First-principles data

Formula & Symmetry & System & Theory & Remark & Result \\
\hline
N1 Ti1 & Fm$\bar{3}$m, no. 225 & self-supporting film (orientation (100), thickness 1.91 nm), 9-layer slab & RPBE on rescaled r2SCAN geometries & - & density of states at the Fermi level 0.417 states/(eV atom) \\
fluorinated β-Ga2O3(010), with 2.9 terminal F and 8.7 bridging F per nm² & - & etch step HBr(g) → Br (on 1 Ga) + H (on 1 O) (HBr splitting its H-Br bond, starting over Ga and O), 1.37 nm² cell & rev-vdW-DF2//r2SCAN+rVV10 & not checked against measurements; the surface is metastable, as it has a lower form & adsorption energy before reaction (negative if bound) -0.65 eV; reaction energy (from the separated reactants to the product) -0.66 eV; energy of the same dissociation (from the separated reactants to its lowest product found, which may be bonded otherwise than in the equation) -1.02 eV \\
incorporated water (one molecule, as H2O or two hydroxyls) in amorphous In-Ga-Zn-O with [In]:[Ga]:[Zn] = 5:1:3 & - & at a site beside a void where it rests at charge 0 as two hydroxyls, with O bonded to Zn at 2.03 Å, In at 2.22 Å, In at 2.31 Å, and O bonded to In at 2.13 Å, In at 2.16 Å, In at 2.43 Å, Fermi level at the conduction band minimum, against water vapour & r²SCAN & a learned potential made the glass; not checked against measurements, and a related check on crystals missed; without dispersion; one site in one model & formation energy (charge 0) -1.49 eV \\
the aqueous equilibrium [Ge(OH)5]⁻ + Cl⁻ + H⁺ ⇌ [GeCl(OH)4]⁻ + H2O & - & - & LC-ωPBE-D3(BJ)/SMD//B3LYP-D4 with no outer waters and a literature proton hydration energy & not checked against measurements, and ωB97M-V/SMD's mean absolute error on binding constants is 8.1 log units & log10 of the equilibrium constant at 25 °C 13.2 \\
gaseous AsOF2 & - & name: difluorooxoarsenic & ωB97M-V//ωB97X-D3(BJ) & not checked against measurements; spin-contaminated & vertical ionization energy 12.07 eV \\
amorphous SiO$_2$ with a methylated surface, used as a model of SiOCH, having 2.8 Si-CH$_3$ and 1.4 OH per square nanometer & - & full inhibitor layer of trimethoxy(propyl)silane (bound by Si(nPr)(OMe)3 + H* → SiC5H13O2* + CH4O), 1.45 nm² periodic slab, molecular surface concentration 0.7 nm⁻² & r2SCAN+rVV10 & another form might fill its gaps; one patch of a glass that a learned potential made; the slab may have a lower form; this layer may not form & fraction of the surface covered by the molecules' van der Waals spheres 0.32; diameter of the widest opening 8.2 Å; mean height of the molecules' top atoms above the surface 3.7 Å \\
low-density amorphous structure of InGaZnO$_4$ at 5.53 grams per cubic centimetre & - & O atom (neighbours Ga at 1.84 Å (which has 4 O), Ga at 1.87 Å (4 O), Zn at 2.00 Å (4 O); 2.7 Å from the defect) at an O vacancy holding one H (charge -1; as H on metal; the missing O was bonded to 1 In, 1 Ga and 1 Zn; nearest metals Zn at 1.8 Å, In at 2.4 Å, Ga at 2.8 Å, In at 2.9 Å and Zn at 3.0 Å) & r²SCAN & such values missed their lab check; a learned potential made the glass; metals trap two of the electrons, and in HSE06 such forms are almost never as stable as charge +1; includes a lasting rearrangement of the glass & quadrupole coupling C_Q of ¹⁷O 6.05 MHz; field-gradient asymmetry η 0.26 \\
Si & Fd-3m & cleavage through a sheet of Bi on Si sites in the (100) plane, 1.69 Bi per nm² or 1 per 4 primitive cells of the plane, neutral cell, cut between atomic planes 1.36 Å apart & HSE06 on r2SCAN geometries & not checked against measurements & change in the relaxed work of separation per Bi atom (its segregation energy from the crystal to the new surface, negative if it embrittles) -2.56 eV; relative change in the relaxed work of separation (from the pure crystal's) -24.1 %; relaxed work of separation (both faces together) 2.18 J/m² \\
Ge(110) surface with its remaining dangling bonds terminated by H & - & reaction PH2C(CH3)3(g) → PHC(CH3)3* + H* (dissociative adsorption) at two bonded surface atoms (bare Ge and bare Ge), slab model with a 1.36 nm² lateral cell & rev-vdW-DF2//r2SCAN+rVV10 & r2SCAN+rVV10 missed its lab check on barriers & activation barrier (from the adsorbed state) 1.02 eV; transition-state energy (relative to the separated reactants) -0.10 eV; reverse barrier 0.95 eV \\
amorphous HfO$_2$ with a surface OH density of 6.7 nm⁻² & - & C atom (bonded to H and 2 O) of intact adsorbed HCOOH, adsorption density 0.84 nm⁻² & r2SCAN on r2SCAN+rVV10 geometries & one small patch, and a learned potential made the glass; at best metastable, as a reacted form is lower; less sure, as electrons probably drifted into a level that the hole pulls down & Bader charge of C (with the core hole, counting its charge) 0.47 e; adsorbate's gain of Bader electrons with the core hole (which overstates the charge transfer) 0.44 \\
clean anatase TiO$_2$(101) surface & - & ordered monolayer of the amine C4H11N (R-NH2 → RNH2*, R = butyl), molecules packed at 5.17 per nm², 2 to a cell & optB88-vdW on rev-vdW-DF2 geometries & not checked against measurements & reaction energy per molecule (from the uncoated surface and the gas, negative if favourable) -1.58 eV \\
W(110) (clean surface) & - & reaction Mo(NtBu)2(NMe2)2 → Mo(NtBu)(NMe2)2* + NtBu* (Mo(NtBu)2(NMe2)2 = bis(tert-butylimido)bis(dimethylamido)molybdenum) at a full inhibitor layer of trimethoxy(propyl)silane (bound by Si(nPr)(OMe)3 → SiC5H13O2* + CH2O* + ½ H2; 2.0 per nm²), less one molecule per cell,, 1.48 nm² supercell, gas pressure 10 Pa & transition-state theory on optB88-vdW//r2SCAN+rVV10 & not checked against measurements; a higher saddle may lie on the way; the product can fall back, so it assumes a further step that takes 1 s; the reference layer relaxed to a lower form; with estimated vibrations & log10 of the net rate per site in s⁻¹, ignoring competing reactions (150 °C) -9.8; log10 of the net rate per site in s⁻¹, ignoring competing reactions (250 °C) -9.1; log10 of the net rate per site in s⁻¹, ignoring competing reactions (350 °C) -10.8 \\
ethylenediamine-mediated hydrolysis of the organosilicate low-k model compound SiF$_3$–CH$_3$ at its Si–C bond in aqueous medium & - & 3 additional explicit H₂O, etchant at 1 mol L⁻¹, associative reaction path & ωB97M-V/SMD//B3LYP-D4 & this method missed its lab check & electronic energy of the reactant complex relative to the separated reactants -17.4 kJ/mol; electronic energy of the first transition state relative to the separated reactants (Si-O forms and H transfer) -14.2 kJ/mol; electronic energy of the first intermediate relative to the separated reactants (adduct) -85.2 kJ/mol; electronic energy of the second transition state relative to the separated reactants (Si-O forms and H transfer) -42.5 kJ/mol; electronic energy of the second intermediate relative to the separated reactants (adduct) -60.0 kJ/mol; electronic energy of the third transition state relative to the separated reactants (Si-C breaks and H transfer) 50.1 kJ/mol \\
ZB GaAs & - & substitutional vanadium on the gallium site, charge q = 0, 2S = 2 & GGA-PBEsol & from a small supercell, whose images affect the defect strongly & distance from V to As (the 4 nearest As) 2.43 Å; stretching force constant between V and As (the 4 nearest As) 7.2 eV/Å² \\
gas-phase dissociative ionization e⁻ + ZrCl2(OtBu) → ZrCl(OtBu) + Cl⁺ + 2 e⁻ & - & - & PBE0-D3(BJ)//ωB97X-D3(BJ) & not checked against measurements; a ground state's spin is unsure & thermochemical threshold energy at 0 K 18.31 eV \\
transition state of the gas-phase protolysis ScCp3 + HCOOH → Sc(HCOO)Cp2 + CpH & - & along the singlet reaction coordinate & ωB97X-D3(BJ) & - & H-C distance (forming bond) 1.48 Å; H-C Mayer bond order (forming bond) 0.40 \\
amorphous In-Ga-Zn oxide (In:Ga:Zn = 1:3:2) & - & mean spectrum of 8 random O atoms, defect-free, quenched sample 1, 1 eV broadening, energy scale calibrated to ZnO's measured peak & LAK with a full core hole on r2SCAN geometries & such values missed their lab check; a learned potential made the glass & onset of the O K-edge absorption (where the cross-section reaches 0.25 Mb) 532.12 eV; centroid of the O K-edge absorption (over 528 to 548 eV) 538.74 eV; peak energy of the O K-edge absorption (1st of 2 peaks) 534.9 eV; peak energy of the O K-edge absorption (2nd of 2 peaks) 539.9 eV \\
wurtzite AlN doped with 8.33% Lu on the cation sites & - & (0001) layer biaxially strained by -2%, one Al$_{44}$Lu$_4$N$_{48}$ quasirandom cell, no configurational averaging & r2SCAN+rVV10 & - & volume per cation site 21.04 Å³; c/a ratio 1.642; mean internal parameter u 0.3777; mean in-plane stress (positive if tensile) -9.2 GPa \\
an O vacancy near the interface of Al2O3 on Al0.25Ga0.75N(0001) & - & 1.1 Å into the amorphous Al2O3 from interface 2, the N face, (000-1), of Al0.25Ga0.75N against Al2O3 & r²SCAN & one site in one model; a metastable level in HSE06; a nearby site is lower; a lower state of another sort isn't counted; the defect moves or rebonds away from this site; a lower structure may be missing; the same calculation in HSE06 missed its lab check & transition level above valence band of Al0.25Ga0.75N (+2/+1) 1.20 eV \\
B diffusion away from the bulk at the Al-terminated RuAl(100) surface & - & 1.4 × 10¹⁴ B atoms/cm², migration from the most favorable site 2.15–4.3 Å deep to the most favorable one no deeper than 2.15 Å & r2SCAN+rVV10 on rescaled rev-vdW-DF2 geometries & not checked against measurements & overall barrier (without zero-point energy) 1.20 eV \\
single Mg atom on freestanding pristine monolayer InSe & - & - & r2SCAN+rVV10 & this method missed its lab check & binding energy (at its deepest site, against the free atom, positive if bound) 0.87 eV; energy relative to bulk Mg (at its deepest site) 0.94 eV \\
Si(001)/SiO$_2$/ZrO$_2$ stack & - & Si atom (bonded to 4 Si at 2.35 to 2.37 Å; 7.2 Å into the Si from the Si/SiO2 interface at the channel's upper face) in a stack & r2SCAN ΔSCF on HSE06 geometries & atoms' shifts narrowly missed their lab check; one small model of the interface; the frozen core made Si's shifts 12% too large in test molecules & core-level Si 2p binding-energy shift (relative to the mean line inside the Si) 0.00 eV \\
Co grown pseudomorphically on Rh(100) & - & - & GGA-PBEsol & the same calculation in r2SCAN+rVV10 missed its lab check on wetting & energy per atom to add monolayer 1 from the unstrained bulk metal (negative if it wets) 0.21 eV; energy per atom to add monolayer 2 from the unstrained bulk metal 0.04 eV; energy per atom to add monolayer 3 from the unstrained bulk metal 0.10 eV; change in surface energy from the first monolayer, against the bulk metal 0.47 J/m²; binding energy per atom of the first monolayer against free atoms (positive if bound) 5.61 eV; energy per atom to bury the first monolayer under the substrate's top layer -0.07 eV \\
third transition state in the aqueous cleavage of the Si-N bond of SiF3-N(SiH3)2 (a cluster model of silicon nitride) by H3PO4 with H3O⁺ & - & 3 further explicit waters, etchant at 1 mol/L, its parts already together, associative path; at this point: Si-N breaks & B3LYP-D4/C-PCM & - & Si-N distance (bond to the leaving group) 2.645 Å; magnitude of the imaginary frequency 73 cm-1 \\
wet-etch reaction in which aqueous F⁻ breaks the Ge-H bond of a GeH(SiH$_3$)F-H cluster modeling SiGe & - & 3 additional explicit H₂O, etchant at 1 mol L⁻¹, associative reaction path & B3LYP-D4/C-PCM & this method missed its lab check; ωB97M-V's barriers for Ge and SiGe are far above those from measured etch rates & Gibbs energy rise at 25 °C (between the two points that set ωB97M-V's barrier) 147.8 kJ/mol \\
amorphous GeS2 & - & reaction S-S + HF → S-F + H-S of one molecule with one S-S bond, mean over 3 typical bonds & PBE0-D3(BJ) on r2SCAN+rVV10 geometries & barely checked against measurements; a learned potential made the glass; probably about 0.2 eV too low, to judge by coupled cluster on molecules; many such bonds gave no path; at some sites a higher saddle may lie on the way & transition-state energy (relative to the free gas and the empty glass) 2.56 eV; activation barrier (from the molecule's lowest state beside the bond) 2.86 eV \\
Si2 Ta1 & P6$_2$22, no. 180 & jump of one matrix tantalum atom into an adjacent vacant tantalum site, migration path of 3.24 Å, initial-to-final site vector (0.5, 0, -0.33) in crystal coordinates & r²SCAN & not checked against measurements & energy barrier 5.62 eV \\
bixbyite In$_2$O$_3$ & - & silicon-oxygen pair (Si$_{\mathrm{In}}$–O$_{\mathrm{i}}$), global-minimum configuration found for each charge state & DD-r2SCAN & not checked against measurements & lowest principal value of the elastic dipole (positive if it expands the crystal) (charge +1, Fermi level at the valence band top) -8.6 eV; middle principal value of the elastic dipole (positive if it expands the crystal) (charge +1, Fermi level at the valence band top) -5.7 eV; highest principal value of the elastic dipole (positive if it expands the crystal) (charge +1, Fermi level at the valence band top) 0.7 eV \\
single gas-phase pair of neutral Ca and Xe atoms & - & ΔE = E$_{pair}$ − ΣE_atom, lowest electronic state identified & scalar-relativistic CCSD(T) & not checked against measurements & interaction energy (0.25 Å apart) 11011.9 eV; interaction energy (0.35 Å apart) 4826.1 eV; interaction energy (0.4 Å apart) 3399.8 eV; interaction energy (0.45 Å apart) 2482.8 eV; interaction energy (0.5 Å apart) 1859.3 eV; interaction energy (0.6 Å apart) 1060.2 eV \\
an N dangling bond (backed by two Si and one Ga) near the interface of Si3N4 on the polar faces of Al0.25Ga0.75N & - & 1.1 Å into the amorphous Si3N4 from interface 1, the metal face, (0001), of Al0.25Ga0.75N against Si3N4, total charge 0, reaction: N• + H2 → N-H + H & RPBE & one path at one site in one model; the released atom ends up bonded, not free; more than one step, with one saddle converged; not checked against measurements & forward barrier 0.20 eV; reverse barrier 1.85 eV \\
hydroxylated monoclinic ZrO$_2$($\bar{1}$11) with 4.5 bridging OH nm⁻² & - & reaction O-H* + Hf(NMe2)4 → O-Hf(NMe2)3* + HNMe2 (Hf(NMe2)4 = tetrakis(dimethylamido)hafnium) at a full inhibitor layer of butylphosphonic acid (bound by BuPO3H2 + OH* → PC4H10O3* + H2O; 4.5 per nm²), less one molecule per cell,, 1.33 nm² of surface per supercell & HSE06-D3(BJ)//r2SCAN+rVV10 & not checked against measurements; a higher saddle may lie on the way; an unconfirmed saddle; the reference layer relaxed to a lower form & transition-state energy (relative to the separated reactants) 0.82 eV; activation barrier (from the adsorbed state) 1.73 eV; shift of the transition-state energy by the inhibitor (inhibited less uninhibited surface, each at its best site) 3.53 eV \\
HfCl$_4$ adsorbate on a clean AlN(10$\bar{1}$0) substrate & - & intact molecule, surface coverage 1.08 nm^-2 & r2SCAN+rVV10 & - & shortest bond from adsorbate Cl to surface Al 2.29 Å; shortest bond from adsorbate Hf to surface N 2.08 Å; largest change in Hf-Cl bond length on adsorption 0.350 Å \\